r²SCAN+rVV10 run on hexagonal K3Au3Bi2 (P63mc) finished: E_f = -0.3 eV/atom
r²SCAN+rVV10 run on tetragonal Tl2Au2ThTe4 (I-42d) finished: E_f = -0.6 eV/atom